First-principles data

Compound	Space group	Theory	Result
TlBe2PuF8	R-3	r²SCAN shifted to the HSE06 gap	refractive index extrapolated to infinite wavelength 1.50; ε$_{inf}$ 2.26; refractive index n (λ = 589 nm) 1.51; optical anisotropy Δn in the long-wavelength limit 0.005; birefringence Δn at 589 nm 0.005; Abbe number 73
PbReO$_{4}$I	Pmn2$_{1}$	r²SCAN shifted to the HSE06 gap + SOC	refractive index extrapolated to infinite wavelength 2.32; ε$_{inf}$ 5.39; refractive index n (λ = 589 nm) 2.51; optical anisotropy Δn in the long-wavelength limit 0.191; birefringence Δn at 589 nm 0.332; optical absorption edge at 1 μm⁻¹ (direct transitions only) 2.64 eV
K$_{2}$AgPu$_{3}$O$_{12}$	C2/m	r²SCAN shifted to the HSE06 gap	refractive index extrapolated to infinite wavelength 2.29; ε$_{inf}$ 5.25; refractive index n (λ = 589 nm) 2.61; optical anisotropy Δn in the long-wavelength limit 0.141; birefringence Δn at 589 nm 0.420; optical absorption edge at 1 μm⁻¹ (direct transitions only) 2.12 eV
BaBiBS4	C2/m	r²SCAN shifted to the HSE06 gap + SOC	refractive index extrapolated to infinite wavelength 2.50; ε$_{inf}$ 6.24; refractive index n (λ = 589 nm) 2.75; optical anisotropy Δn in the long-wavelength limit 0.450; birefringence Δn at 589 nm 0.703; optical absorption edge at 1 μm⁻¹ (direct transitions only) 2.69 eV
GeSi$_{2}$As$_{4}$	I$\bar{4}$2m	r²SCAN shifted to the HSE06 gap	refractive index extrapolated to infinite wavelength 3.68; ε$_{inf}$ 13.6; refractive index n (λ = 589 nm) 4.93; optical anisotropy Δn in the long-wavelength limit 0.058; birefringence Δn at 589 nm 0.511; optical absorption edge at 1 μm⁻¹ (direct transitions only) 1.68 eV
Li$_{6}$CaAmO$_{6}$	P$\bar{3}$1c	r²SCAN shifted to the HSE06 gap	refractive index extrapolated to infinite wavelength 1.82; ε$_{inf}$ 3.30; refractive index n (λ = 589 nm) 1.87; optical anisotropy Δn in the long-wavelength limit 0.052; birefringence Δn at 589 nm 0.073; optical absorption edge at 1 μm⁻¹ (direct transitions only) 2.59 eV
CsHgNiF$_{6}$	Imma	r²SCAN+U shifted to the HSE06 gap	refractive index extrapolated to infinite wavelength 1.65; ε$_{inf}$ 2.72; refractive index n (λ = 589 nm) 1.68; optical anisotropy Δn in the long-wavelength limit 0.101; birefringence Δn at 589 nm 0.115; Abbe number 28
Na2BaPbBr6	R3	r²SCAN+rVV10 shifted to the HSE06 gap	refractive index extrapolated to infinite wavelength 1.86; ε$_{inf}$ 3.47; refractive index n (λ = 589 nm) 1.92; optical anisotropy Δn in the long-wavelength limit 0.026; birefringence Δn at 589 nm 0.029; Abbe number 22
Na$_{3}$PaO$_{4}$	Fmmm	r²SCAN shifted to the HSE06 gap + SOC	refractive index extrapolated to infinite wavelength 1.77; ε$_{inf}$ 3.14; refractive index n (λ = 589 nm) 1.80; optical anisotropy Δn in the long-wavelength limit 0.107; birefringence Δn at 589 nm 0.111; Abbe number 44
C3H4N2O2	C2/c	r²SCAN+rVV10 shifted to the HSE06 gap	refractive index extrapolated to infinite wavelength 1.68; ε$_{inf}$ 2.82; refractive index n (λ = 589 nm) 1.70; optical anisotropy Δn in the long-wavelength limit 0.313; birefringence Δn at 589 nm 0.333; Abbe number 46
CaGeBr4	C2/m	r²SCAN+rVV10 shifted to the HSE06 gap	refractive index extrapolated to infinite wavelength 2.10; ε$_{inf}$ 4.41; refractive index n (λ = 589 nm) 2.19; optical anisotropy Δn in the long-wavelength limit 0.083; birefringence Δn at 589 nm 0.099; Abbe number 16
NiCr3(PO4)4	Pm	r²SCAN+U shifted to the HSE06 gap	refractive index extrapolated to infinite wavelength 2.17; ε$_{inf}$ 4.69; refractive index n (λ = 589 nm) 1.68; optical anisotropy Δn in the long-wavelength limit 0.300; birefringence Δn at 589 nm 0.385; optical absorption edge at 1 μm⁻¹ (direct transitions only) 1.41 eV
Rb2TlNpO6	I4/mmm	r²SCAN shifted to the HSE06 gap	refractive index extrapolated to infinite wavelength 2.05; ε$_{inf}$ 4.22; refractive index n (λ = 589 nm) 2.12; optical anisotropy Δn in the long-wavelength limit 0.041; birefringence Δn at 589 nm 0.061; Abbe number 19
CdGa2Cl4	Pbam	r²SCAN+rVV10 shifted to the HSE06 gap	refractive index extrapolated to infinite wavelength 2.04; ε$_{inf}$ 4.18; refractive index n (λ = 589 nm) 2.13; optical anisotropy Δn in the long-wavelength limit 0.043; birefringence Δn at 589 nm 0.054; Abbe number 16
Na$_{3}$P$_{4}$	R$\bar{3}$c	r²SCAN shifted to the HSE06 gap	refractive index extrapolated to infinite wavelength 2.53; ε$_{inf}$ 6.43; refractive index n (λ = 589 nm) 2.89; optical anisotropy Δn in the long-wavelength limit 0.334; birefringence Δn at 589 nm 0.508; optical absorption edge at 1 μm⁻¹ (direct transitions only) 2.33 eV
Na$_{2}$LaNpO$_{6}$	P2$_{1}$/c	r²SCAN shifted to the HSE06 gap	refractive index extrapolated to infinite wavelength 2.03; ε$_{inf}$ 4.13; refractive index n (λ = 589 nm) 2.10; optical anisotropy Δn in the long-wavelength limit 0.010; birefringence Δn at 589 nm 0.011; Abbe number 19